1. amorphous HfO₂ with 6.7 OH per 100 Å² of surface, reaction O-H* + Hf(OiPr)4 → O-Hf(OiPr)3* + iPrOH (Hf(OiPr)4 = tetraisopropoxohafnium) at a full inhibitor layer of aniline (bound by aniline + OH* → C6H6N* + H2O; 4.2 per nm²), 1.19 nm² surface unit cell: optB88-vdW//r²SCAN+rVV10 (remark: not checked against measurements; a surface atom is drawn up, over an unknown barrier; one patch of a glass that a learned potential made) reaction energy (from the separated reactants to the adsorbed products) -0.49 eV, reaction energy (from the separated reactants to the separated products) 0.25 eV
2. bare TiN(100), reaction [C2H5O]* + Mo(cht)(CO)3 → [C2H5O]Mo(cht)(CO)2* + CO (Mo(cht)(CO)3 = tricarbonyl(cycloheptatriene)molybdenum) at a full inhibitor layer of ethanol (bound by EtOH → C2H5O* + ½ H2; 6.7 per nm²), 1.78 nm² cell, gas at 10 Pa: transition-state theory on optB88-vdW//r²SCAN+rVV10 (remark: not checked against measurements; from a constrained structure, not a true saddle; its electronic state is in doubt; with estimated vibrations) log10 of the rate constant of the reaction from the adsorbed state in s⁻¹ (250 °C) -35.5
3. model SiOCH: methylated a-SiO₂, 2.8 Si-CH₃ nm⁻², 1.4 OH nm⁻², reaction O-H* + Cu(dmap)2 → O-Cu(dmap)* + Hdmap (Cu(dmap)2 = bis(1-dimethylamino-2-propoxo)copper) at a full inhibitor layer of (dimethylamino)trimethylsilane (bound by SiMe3(NMe2) + H* → SiC3H9* + C2H7N; 0.7 per nm²), at a gas pressure of 10 Pa, in a 1.45 nm² simulation cell: transition-state theory on r²SCAN+rVV10 (remark: not checked against measurements; one patch of a glass that a learned potential made; the slab may have a lower form; with estimated vibrations) Arrhenius activation energy of the reaction from the adsorbed state (250 °C) 0.58 eV, log10 of the prefactor of the reaction from the adsorbed state in s⁻¹ (250 °C) 12.3, log10 of the rate constant of the reaction from the adsorbed state in s⁻¹ (250 °C) 6.7, log10 of the reverse rate constant in s⁻¹ (250 °C) 10.5, Arrhenius activation energy of desorption of the gaseous product (250 °C) 1.13 eV, log10 of the prefactor of desorption of the gaseous product in s⁻¹ (250 °C) 19.3